C2CuN2Se2 (C2/m, monoclinic), under 2 GPa pressure
functional: r2SCAN+D3(BJ)
longest N bond length in the first coordination shell: 1.161 Å
volume change: -7.698 %